Simulation summary

Li3YIn4 [Fmm2], spin-orbit: if heavy
functional: linear response in r2SCAN
electron-phonon coupling λ in r2SCAN, with any correction for spin-orbit coupling: 0.63

NiCu7 [Fm-3m]
functional: linear response in r2SCAN
electron-phonon coupling λ in r2SCAN, with any correction for spin-orbit coupling: 0.09

Ti10Ge3As3 [P-62m]
functional: linear response in r2SCAN
electron-phonon coupling λ in r2SCAN, with any correction for spin-orbit coupling: 0.38

Mn5Si3-type Zr5Si3 [P63/mcm]
functional: linear response in r2SCAN
electron-phonon coupling λ in r2SCAN, with any correction for spin-orbit coupling: 0.26

CrB-type SrSi
functional: linear response in r2SCAN
electron-phonon coupling λ in r2SCAN, with any correction for spin-orbit coupling: 0.18

ScPdCu4 [F-43m]
functional: linear response in r2SCAN
electron-phonon coupling λ in r2SCAN, with any correction for spin-orbit coupling: 0.37